1. RbBaCuC4 (I4mm): HSE06 net spin moment 0.00 μB/atom
2. orthorhombic K2CuNbSe4 (#70): r2SCANh net spin moment 0.00 μB/atom
3. YMnTl (P-62m): r2SCAN (remark: the magnetic order is undecided) net spin moment 0.53 μB/atom
4. triclinic Li3Ni4MnO8 (#1): r2SCAN net spin moment 0.00 μB/atom
5. tetragonal NaAcVO4 (#129): r2SCAN net spin moment 0.00 μB/atom
6. monoclinic WMoO6 (#13): HSE06 net spin moment 0.00 μB/atom
7. orthorhombic BiCl2F (#62): r2SCAN+D4 net spin moment 0.00 μB/atom
8. orthorhombic Pb3Te2Se (#44): r2SCAN net spin moment 0.00 μB/atom
9. Hf2Pd (I4/mcm): PBE net spin moment 0.00 μB/atom
10. orthorhombic LiNiMnO4 (#74): r2SCAN net spin moment 0.00 μB/atom
11. orthorhombic CaMnO3 (calcium manganate) (#62): LDA net spin moment 0.00 μB/atom
12. monoclinic MgS2O7 (magnesium disulfate) (#5): HSE06 net spin moment 0.00 μB/atom
13. CaTiN2 (P4/nmm): r2SCAN net spin moment 0.00 μB/atom
14. rhombohedral SnGeTe2 (#160): rev-vdW-DF2 net spin moment 0.00 μB/atom
15. orthorhombic KCaInSb2 (#67): r2SCAN+rVV10 net spin moment 0.00 μB/atom
16. Hg3TeCl4 (P3): PBE net spin moment 0.00 μB/atom
17. orthorhombic Ru4OsIr3 (#65): PBE net spin moment 0.00 μB/atom
18. hexagonal Mn2SeS (#187): r2SCAN+rVV10 net spin moment 0.00 μB/atom
19. rhombohedral LuCoAl (#166): r2SCAN net spin moment 0.00 μB/atom
20. tetragonal VCuZn2Ga2 (#129): r2SCAN net spin moment 0.00 μB/atom
21. half-Heusler HfCoSb (F-43m): PBE net spin moment 0.00 μB/atom
22. orthorhombic CaRe2O6 (#26): r2SCAN (remark: the magnetic order is undecided) net spin moment 0.00 μB/atom
23. PaBr4 (I41/amd): r2SCAN net spin moment 0.00 μB/atom
24. rhombohedral GaAlAs2 (#160): r2SCAN net spin moment 0.00 μB/atom